Calculated properties

A (0001) film of ScHf3 (about 10 Å thick, with Ta for the outermost Hf) was studied in DFT-PBE, where its E_vac − EF equals 3.79 eV.
Within HSE06@PBE, the SnGe₂SeTe₂(112̄0) surface [P3m1] (8.4 Å film) is found to have a calculated Eg^dir of 1.210 eV.